With r2SCAN meta-GGA, we obtain for ZrTiN (Pmmn, #59) a highest phonon frequency ω_max of 626 1/cm, an arithmetic mean of the phonon frequencies of 315 1/cm, a Debye characteristic temperature from the first moment of the phonon spectrum of 603 K, a width of the widest forbidden frequency range between phonon bands of 90 1/cm, a zero-point energy correction of 58.5 meV atom⁻¹ and a constant-volume specific heat (Cv, 298 K) of 0.394 kJ/(kg K).